DFT results

| formula | symmetry | case | theory | calculated band gap E<sub>g</sub> [eV] |
|---|---|---|---|---|
| TiSn<sub>3</sub>O<sub>8</sub> | Immm | -2% biaxial strain in the (001) plane | r²SCAN | 2.71 |